[N12] HgZnSe2 (P-4m2), Br substituting for Se, 1 in 16 (remark: doubtful: it includes the strain energy of another functional's geometry): ΔE_sub = 0.37 eV
[MACE-MPA-0 (machine-learned potential)] ThCr2Si2-type NpCo2Si2, Ge_{Si} center, 1 in 10 (remark: not the ground state): ΔE_sub = 0.54 eV
[HSE06] AuZnGe (gold zinc germanide) (F-43m, no. 216), Mg_{Zn} center, 1 in 8: ΔE_sub = -0.74 eV
[HSE06] CsPbCl2Br (Cmmm), Tl substituting for Pb, 1 in 6: ΔE_sub = 1.58 eV
[PBEsol] ordered Hf0.5Zr1.5N (Cmmm, no. 65), Mo_{Hf} center, 1 in 4: ΔE_sub = 1.40 eV
[AM05] La4PdAg3 intermetallic (P4/mmm, no. 123), Au_{Ag} center (14-fold site), 1 in 12 (remark: doubtful: it includes the strain energy of another functional's geometry): ΔE_sub = -0.98 eV
[r2SCAN+SOC] Pd2Zn3 (R-3m), In substituting for Zn (next to 6 Pd and 8 Zn), 1 in 21: ΔE_sub = 0.23 eV
[vdW-DF3-opt2] ordered Cd0.8Zn0.2S0.2Te0.8 (Cm, no. 8), As_{Te} center (site 2 of 4), 1 in 12 (remark: doubtful: it includes the strain energy of another functional's geometry): ΔE_sub = 1.29 eV
[rev-vdW-DF2] Zr2NbSe6, I substituting for Se (next to 1 Nb and 2 Zr) in a sheet, 1 in 18 (remark: doubtful: it includes the strain energy of another functional's geometry): ΔE_sub = 0.13 eV
[HSE06] orthorhombic Ba2SiO4 (Pnma, no. 62), Sb_{Si} center, 1 in 4 (remark: doubtful: it includes the strain energy of another functional's geometry): ΔE_sub = 7.12 eV
[PBEsol] ScZr4N4 (scandium zirconium nitride) (I4/m, no. 87), P_{N} center, 1 in 16: ΔE_sub = 2.73 eV
[r2SCAN] orthorhombic Ga2Se3, Al_{Ga} center, 1 in 18: ΔE_sub = -0.75 eV
[OFR2] VIr4Ga3 intermetallic (C2/m, no. 12), Hg_{Ga} center (next to 8 Ir and 4 V), 1 in 12 (remark: doubtful: it includes the strain energy of another functional's geometry): ΔE_sub = 2.25 eV
[r2SCAN] La2Pt4InSi3 (lanthanum platinum indium silicide) (C222, no. 21), Ge_{Si} center (4-fold site), 1 in 9: ΔE_sub = -0.04 eV
[HSE06] Sr2Pd6BSi (R-3m, no. 166), La_{Sr} center, 1 in 8: ΔE_sub = -0.75 eV
[PET-OMat-S (machine-learned potential)] CdZnSi2As4 (I-4), Hg substituting for Zn, 1 in 8: ΔE_sub = 0.81 eV
[HSE06] ScTiNi intermetallic (P-62m, no. 189), vanadium incorporated on the titanium sublattice, 1 in 9 (remark: doubtful: it includes the strain energy of another functional's geometry): ΔE_sub = -0.08 eV
[HSE06] Na3Pt10Si5 (sodium platinum silicide) (R32, no. 155), Ag_{Pt} center (site 1 of 3), 1 in 20: ΔE_sub = 0.62 eV
[r2SCAN] zinc-blende BAs, Co_{B} center, 1 in 27: ΔE_sub = 1.94 eV
[HSE06] Nb2MoCN2 (P3m1, no. 156), Pb_{Nb} center (next to 3 C and 3 N), 1 in 8: ΔE_sub = 7.17 eV
[SevenNet-l3i5 (machine-learned potential)] Ca3SiO (Imma, no. 74), Na_{Ca} center (11-fold site), 1 in 18: ΔE_sub = 0.88 eV
[r2SCAN+SOC] vysotskite (PdS) (P42/m), Ca substituting for Pd (site 3 of 3), 1 in 16: ΔE_sub = -2.61 eV
[r2SCAN] Sb4Te3 (R-3m, no. 166), Al_{Sb} center (6-fold site), 1 in 16: ΔE_sub = -0.64 eV
[HSE06] CuCrO2 (copper chromium oxide) (Cmcm, no. 63), Cd_{Cu} center, 1 in 8 (remark: doubtful: it includes the strain energy of another functional's geometry): ΔE_sub = 1.95 eV